Si$_{3}$H$_{8}$* → SiH$_{3}$SiH$_{2}$SiH$_{2}$* + H* on Co/Si-terminated CoSi(100) with 1.9 (Cp) per nm² already adsorbed, 1.56 nm² cell / harmonic transition-state theory on r2SCAN+rVV10//rev-vdW-DF2 (remark: the same calculation in rev-vdW-DF2 missed its lab check on clean surfaces' barriers; an adsorbate has partly split; an adsorbed state may be short-lived; it may split as it lands; the slab's lower magnetic state isn't used) / log10 of the forward rate constant in s⁻¹ (200 °C) 9.8 / log10 of the forward rate constant in s⁻¹ (300 °C) 10.4 / log10 of the forward rate constant in s⁻¹ (400 °C) 10.9